Relaxed structures from a DFT study of these cases:
- the reaction Co(CH3COO)* + CH3COOH(g) → Co(CH3COO)2* + H* (on O) at a top Co atom (originally bonded to 5 O) on bare CoO(100)
- the reaction Co(CH3COO)2* + 2 H* (on O) → Co vacancy holding 2 H + Co(CH3COO)2(g) at a top Co atom (originally bonded to 5 O) on bare CoO(100)
- the reaction Co* + 2 CH3COOH(g) → Co vacancy holding 2 H + Co(CH3COO)2(g) at a top Co atom (originally bonded to 5 O) on bare CoO(100)
- the etch reaction CoO(s) + 2 CH3COOH(g) → Co(CH3COO)2(g) + H2O(g) of bulk CoO (Fm-3m)
- a top Co atom (originally bonded to 5 O) carrying 1 CH3COO (the surface has 1 H on its O atoms) on bare CoO(100)
- a top Co atom (originally bonded to 5 O) carrying 2 CH3COO (the surface has 2 H on its O atoms) on bare CoO(100)

They can include metastable forms and reference structures, such as a clean host or a free molecule. Learned potentials proposed many of the starting structures, and made any amorphous part.

A slab (C4Co64H8O68), relaxed in r2SCAN+rVV10 with the first 32 atoms held:
144
Lattice="11.9444 0 0 2.9861 11.9028 0 0 0 25" pbc="T T F"
Co 1.493 1.45 6.023
Co 4.479 1.45 6.024
Co 7.465 1.45 6.023
Co 10.451 1.45 6.024
O 2.986 2.96 6
O 5.972 2.96 6
O 8.958 2.96 6
O 11.944 2.96 6
Co 1.493 4.425 6.023
Co 4.479 4.425 6.024
Co 7.465 4.425 6.024
Co 10.452 4.425 6.024
O 2.986 5.935 6
O 5.972 5.935 6
O 8.958 5.935 6
O 11.944 5.935 6
Co 4.479 7.401 6.023
Co 7.465 7.401 6.024
Co 10.451 7.401 6.024
Co 13.438 7.401 6.024
O 2.986 8.911 6
O 5.972 8.911 6
O 8.958 8.911 6
O 11.944 8.911 6
Co 4.479 10.377 6.023
Co 7.465 10.377 6.024
Co 10.451 10.377 6.023
Co 13.438 10.377 6.024
O 2.986 11.887 6
O 5.972 11.887 6
O 8.958 11.887 6
O 11.944 11.887 6
Co 2.985 0.028 8.095
Co 5.967 0.017 8.095
Co 8.957 0.025 8.089
Co 11.945 0.026 8.097
O 1.496 1.522 8.124
O 4.475 1.521 8.119
O 7.463 1.51 8.108
O 10.457 1.518 8.115
Co 2.99 3.005 8.117
Co 5.972 2.999 8.101
Co 8.959 2.998 8.088
Co 11.954 3.005 8.105
O 1.502 4.478 8.12
O 4.49 4.49 8.141
O 7.46 4.496 8.117
O 10.46 4.491 8.115
Co 2.992 5.98 8.099
Co 5.96 5.977 8.126
Co 8.955 5.973 8.089
Co 11.958 5.971 8.097
O 4.497 7.472 8.145
O 7.445 7.458 8.122
O 10.453 7.46 8.11
O 13.434 7.469 8.104
Co 2.98 8.943 8.098
Co 5.957 8.948 8.125
Co 11.955 8.942 8.105
Co 8.953 8.952 8.082
O 4.472 10.442 8.123
O 7.449 10.433 8.119
O 10.461 10.435 8.109
O 13.433 10.448 8.108
O 2.996 0.044 10.19
O 5.98 0.013 10.183
O 8.957 0.019 10.201
O 11.939 0.045 10.202
Co 1.502 1.537 10.228
Co 4.489 1.521 10.222
Co 7.465 1.503 10.209
Co 10.464 1.519 10.208
O 5.99 2.998 10.199
O 8.972 2.969 10.183
O 11.958 3.052 10.231
Co 7.454 4.479 10.215
Co 10.452 4.482 10.209
O 8.946 5.941 10.177
O 2.967 5.999 10.161
O 11.96 5.994 10.207
Co 7.46 7.494 10.201
Co 10.442 7.485 10.186
O 11.969 8.929 10.231
O 2.913 8.969 10.189
O 8.969 8.964 10.161
Co 7.448 10.432 10.226
Co 10.452 10.439 10.204
Co 4.495 10.46 10.212
Co 13.418 10.462 10.208
O 2.98 3.013 10.285
Co 1.541 4.531 10.25
Co 4.448 4.517 10.26
O 5.952 5.994 10.324
Co 13.469 7.433 10.261
Co 4.418 7.455 10.301
O 5.934 8.953 10.282
Co 3.023 9.21 12.221
Co 5.977 0.047 12.291
Co 0.025 0.099 12.315
Co 3.013 0.059 12.3
Co 8.963 0.091 12.302
O 1.492 1.545 12.329
O 4.53 1.46 12.311
O 7.487 1.518 12.324
O 10.45 1.532 12.343
Co 11.892 2.927 12.328
Co 6.015 2.976 12.319
Co 8.95 3.015 12.286
O 4.575 4.352 12.299
O 7.524 4.427 12.311
O 10.374 4.503 12.33
Co 6.313 5.965 12.343
Co 9.012 6.028 12.257
Co 11.705 6.03 12.254
O 7.598 7.495 12.251
O 10.399 7.551 12.278
O 4.271 7.738 12.326
Co 8.935 9.026 12.293
Co 11.873 9.111 12.316
O 7.482 10.461 12.299
O 10.439 10.497 12.324
O 13.43 10.513 12.343
O 4.499 10.582 12.297
Co 3.05 2.913 12.434
O 1.195 4.521 12.356
Co 5.983 8.977 12.449
O 13.137 7.529 12.481
Co 3.979 6.013 13.049
H 1.743 4.838 13.096
H 13.699 7.334 13.242
O 5.72 6.252 14.273
O 2.936 3.273 14.438
O 6.008 8.486 14.419
O 2.703 5.504 14.482
C 5.83 7.365 14.925
C 2.783 4.349 15.051
C 5.685 7.247 16.417
C 2.686 4.332 16.549
H 4.633 7.05 16.639
H 6.26 6.398 16.785
H 2.442 3.336 16.91
H 1.955 5.063 16.892
H 5.988 8.167 16.91
H 3.659 4.623 16.953
